Simulation summary

## PbPuV2O8 in No. 12
r2SCAN+U results
size of the spin moment per plutonium atom with spin-orbit interaction included: 3.35 μ_B
total spin magnetization with SOC: 3.84 μB per formula unit

## MnZrSnO6 in No. 102
r2SCAN+U results
size of the spin moment per manganese atom with spin-orbit interaction included: 2.65 μ_B

## AuTiF6 in No. 12
r2SCAN+U+rVV10 results
size of the spin moment per gold atom with spin-orbit interaction included: 0.57 μ_B

## YFe2CmO6 in No. 26
r2SCAN+U results
size of the spin moment per iron atom with spin-orbit interaction included: 3.92 μ_B
magnitude of the Cm spin magnetic moment with spin-orbit coupling: 6.17 μ_B

## Mn3PtTe8 in No. 166
r2SCAN+rVV10 results
size of the spin moment per manganese atom with spin-orbit interaction included: 3.65 μ_B
size of the spin moment per tellurium atom with spin-orbit interaction included: 0.15 μ_B
total spin magnetization with SOC: 9.52 μB per formula unit

## CsPuCl4 in No. 14
r2SCAN+rVV10 results
size of the spin moment per plutonium atom with spin-orbit interaction included: 4.52 μ_B
total spin magnetization with SOC: 4.86 μB per formula unit

## Rb2OsBr4Cl2 in C2/m
r2SCAN+rVV10 results
size of the spin moment per osmium atom with spin-orbit interaction included: 1.07 μ_B

## U2NiSb4 in P-4m2
r2SCAN+rVV10 results
size of the spin moment per uranium atom with spin-orbit interaction included: 2.15 μ_B

## Tl2NpO2F4 in No. 12
r2SCAN results
size of the spin moment per neptunium atom with spin-orbit interaction included: 0.75 μ_B
total spin magnetization with SOC: 0.94 μB per formula unit

## CaLaNi2Pt6B2 in No. 65
r2SCAN results
size of the spin moment per nickel atom with spin-orbit interaction included: 0.40 μ_B

## La2CoPtN in No. 123
r2SCAN results
size of the spin moment per cobalt atom with spin-orbit interaction included: 1.47 μ_B

## Ba3InPu2O9 in No. 164
r2SCAN results
size of the spin moment per plutonium atom with spin-orbit interaction included: 2.94 μ_B
total spin magnetization with SOC: 6.66 μB per formula unit

## NiNpMoO6 in No. 163
r2SCAN+U results
size of the spin moment per nickel atom with spin-orbit interaction included: 1.65 μ_B
size of the spin moment per neptunium atom with spin-orbit interaction included: 1.27 μ_B
size of the spin moment per molybdenum atom with spin-orbit interaction included: 1.04 μ_B
total spin magnetization with SOC: 0.93 μB per formula unit

## K2Cr2PuS6 in C2/m
r2SCAN results
size of the spin moment per chromium atom with spin-orbit interaction included: 2.78 μ_B
size of the spin moment per plutonium atom with spin-orbit interaction included: 3.97 μ_B
total spin magnetization with SOC: 9.84 μB per formula unit

## RbAg2HfF8 in No. 12
r2SCAN results
size of the spin moment per silver atom with spin-orbit interaction included: 0.29 μ_B
total spin magnetization with SOC: 0.98 μB per formula unit

## MnWO4 (manganese tungstate) in No. 63
r2SCAN+U results
size of the spin moment per manganese atom with spin-orbit interaction included: 4.20 μ_B